Simulation summary

Task: estimate the PBEsol ΔSCF on r2SCAN+rVV10 geometries result for a surface Ni atom (bonded to 4 Si, and to N of the adsorbate; 0.1 Å above the adsorbate-free surface's top heavy atom) beside intact adsorbed benzotriazole on bare NiSi(010), in the setting Pnma, whose b is the shortest axis (coverage 0.89 per nm²) (remark: its lab check passed, but had no case like this; the thin slab distorts; the surface is metastable, as it has a lower form; its calibration, in a metal, may not carry over).
Answer: Ni 2p3/2 core-level binding energy (CLBE, Fermi-level reference, aligned to one measured peak) 852.89 eV

Q: What does PBEsol ΔSCF on r2SCAN+rVV10 geometries give for a surface Ni atom (bonded to H, 6 Al and 4 Ni; 0.2 Å below the adsorbate-free surface's top heavy atom; one of 2 alike) beside reacted AsH3 (split into AsH (on Al and Ni) and 2 × H (on Ni)) on bare NiAl(110) (coverage 1.08 per nm²) (remark: its lab check passed, but had no case like this; other products may be lower)?
A: The Ni 2p3/2 core-level binding energy (CLBE, Fermi-level reference, aligned to one measured peak) is 852.73 eV and the ΔBE(Ni 2p3/2) vs. the substrate peak is -0.14 eV.